At the r²SCAN+rVV10 level, the ligand transfer F* + AlCl(CH3)2 → CH3* + AlFCl(CH3), which hands CH3 to a top Al atom (originally bonded to 5 F) on five-coordinate site of α-AlF3(01-12) (surface unit cell of 1.92 nm²) (remark: the saddle may be that of another motion) shows a Bader charge of the reacting F at the TS of -0.91 e and a Bader charge of the reacting C at the TS of -0.68 e.
At the r²SCAN+rVV10 level, the ligand transfer F* + GaCl3 → Cl* + GaFCl2, which hands Cl to a top Zn atom (originally bonded to 4 F and 1 O) on fluorinated wurtzite ZnO(10-10), with 11.9 F per nm² (1.34 nm² cell) (remark: the surface is metastable, as it has a lower form) shows a Bader charge of the reacting F at the TS of -0.78 e, a Bader charge of the reacting Ga at the TS of 1.82 e and a Bader charge of the reacting Cl at the TS of -0.57 e.
At the r²SCAN+rVV10 level, the etch step *MoF3 + *F → MoF4(g) (the Mo is an adatom, and takes F from the terrace) on Mo(110) with a terrace F coverage of 3.6 nm⁻² (surface unit cell of 1.12 nm²) (remark: a structure isn't fully relaxed) shows a Bader charge of the reacting F at the TS of -0.75 e.
At the r²SCAN+rVV10 level, the ligand transfer F* + TiCl4 → Cl* + TiFCl3, which hands Cl to a top Al atom (originally bonded to 3 O and 3 F) on fluorinated α-Al2O3(0001), θ(F) = 15.3 nm⁻² (surface unit cell of 1.37 nm²) shows a Bader charge of the reacting F at the TS of -0.90 e, a Bader charge of the reacting Ti at the TS of 2.09 e and a Bader charge of the reacting Cl at the TS of -0.75 e.